Computed values

Within DFT-r2SCAN, ScGaO3 in C2/m is found to have a specific surface energy of the easiest face in its most favourable termination of 0.68 J m⁻².
Within DFT-r2SCAN, MgHgSi2As4 in I-4 is found to have a fraction of the positive contribution to thermal expansion canceled by modes with negative Grüneisen parameters at 300 K (r2SCAN) of 10 %, an orientationally averaged coefficient of linear thermal expansion α_L at 300 K from fully quasiharmonic r²SCAN calculations of 6.1 ppm/°C, a largest principal thermal expansion coefficient at 300 K calculated with r2SCAN of 8.9 ppm/°C, a lowest linear thermal expansion coefficient in any direction at 300 K (r2SCAN) of 0.1 ppm/°C and a thermal expansion coefficient along the axis of lowest expansion at 300 K calculated with r2SCAN of 0.1 ppm/°C.
In3AlN4 in Pmn21 (temperature: 300) was studied in DFT-r2SCAN, where its phonon thermal conductivity along the c axis at 300 K from r2SCAN Boltzmann transport calculations equals 55.06 W/m·K.
Within r²SCAN+rVV10, an In4Se(210) slab in I4/m is found to have a vacuum work function of 3.96 eV.
Within DFT-r2SCAN, Pd4Au in Immm (remark: the magnetic order is undecided) is found to have a maximum on-site magnetic moment of 0.38 Bohr magnetons, a μ_0M of 0.19 T, a magnitude of the spin polarization at the Fermi level of 70 % and a magnetic energy difference ΔE = E_other − E_FM (lowest-energy other order) of 3 meV per magnetic atom.
Within DFT-r2SCAN, Sm2Cr2Fe15 in R-3m is found to have a G of 69 GPa and a Young's modulus of 176 GPa.
WGe2 in P6222 was studied in G₀W₀@r²SCAN, where its G0W0 electron lifetime at 2 eV equals 10.6 fs, its inelastic mean free path of electrons at 2 eV from one-shot GW equals 3.2 nm, its inelastic mean free path of electrons at 5 eV from one-shot GW equals 1.4 nm, its G0W0 quasiparticle lifetime of holes 2 eV below the Fermi level equals 12.4 fs and its inelastic scattering length of holes at 2 eV in the G0W0 approximation equals 6.9 nm.
Cu2HgO4 in I41/a was studied in r²SCAN with the gap of HSE06, with independent particles, where its Im(ñ) of the film at 248 nm equals 1.50 and its film refractive index at 248 nm equals 1.73.
Within DFT-r2SCAN, Cr23C6-type Ni20Al3B6 is found to have a ΔE_f of -0.40 eV atom⁻¹.
The (20-1) surface of Ti3Nb2Mo in C2/m was studied in DFT-r2SCAN, where its γ_surf equals 2.18 J m⁻².
Sr3Ag in Pnma was studied in r²SCAN, from the Fermi surface, where its average plasma frequency equals 2.02 eV.
Within DFT-r2SCAN, Al2Sn2S5 in Pna21 is found to have a G of 17 GPa and a Young's modulus of 41 GPa.